Computed values

parallel bilayer of Bi2Se3 in AbCaB BcAbC stacking, site order: bottom to top, uppercase = anion; r²SCAN+rVV10 (remark: not checked against measurements); energy relative to AbCaB CaBcA stacking: 113.03 meV per unit cell; interlayer spacing between the facing atomic planes: 3.700 Å